PBE gives spinel CdAl2S4 (#227) a magnetic moment of 0.00 μB/atom.
r²SCAN predicts that Zr3Rh2IrSn3 (#190) has a magnetic moment of 0.00 μB/atom.
PBE predicts that ScNiAl (#63) has a magnetic moment of 0.00 μB/atom.
r²SCAN gives NaSr2Cd (Fm-3m) a magnetic moment of 0.00 μB/atom.
PBE+U predicts that BaSrFe2O6 (#166) has a magnetic moment of 0.50 μB/atom.
r2SCAN+U+rVV10 predicts that AgPdCrF6 (#146) has a magnetic moment of 0.00 μB/atom.
r2SCAN+rVV10 gives monoclinic CsSnCl3 a magnetic moment of 0.00 μB/atom.
r²SCAN predicts that MgCuAs (Cmcm) has a magnetic moment of 0.00 μB/atom.
r2SCAN+U gives K2CoFe2O6 (C222) a magnetic moment of 0.00 μB/atom.
r²SCAN gives CsCl-type SrO a magnetic moment of 0.00 μB/atom.
r²SCAN predicts that Zr5Bi3 (#193) has a magnetic moment of 0.15 μB/atom.
r2SCAN+rVV10 predicts that Ca2ThI6 (#164) has a magnetic moment of 0.00 μB/atom.
r2SCAN+rVV10 predicts that PbLuO2F (#14) has a magnetic moment of 0.00 μB/atom.
r2SCAN+rVV10 gives CsCdAuS2 (#67) a magnetic moment of 0.00 μB/atom.
r2SCAN+rVV10 gives RbCuAu2Te2 (#67) a magnetic moment of 0.00 μB/atom.
r²SCAN gives BaThOs4P4 (P4/mmm) a magnetic moment of 0.00 μB/atom.
r2SCAN+rVV10 predicts that LiCaAlN2 (P21/c) has a magnetic moment of 0.00 μB/atom.
r²SCAN predicts that RbNaSi2H6 (#8) has a magnetic moment of 0.00 μB/atom.
r2SCAN+rVV10 gives RbPdHg3 (#194) a magnetic moment of 0.00 μB/atom.
r2SCAN+U gives LiMn2O4 (#166) a magnetic moment of 0.29 μB/atom.
PBE gives Zn7N4I2 (#216) a magnetic moment of 0.00 μB/atom.
r²SCAN gives CsYMnSe3 (#63) a magnetic moment of 0.00 μB/atom.
PBE predicts that NbNiB (#62) has a magnetic moment of 0.00 μB/atom.
r2SCAN+rVV10 gives LiHC2O4·H2O (#1) a magnetic moment of 0.00 μB/atom.